- monoclinic KSbS2 [C2/c, monoclinic], (0 0 1) surface, 11.9 Å thin film: PBE EA 3.31 eV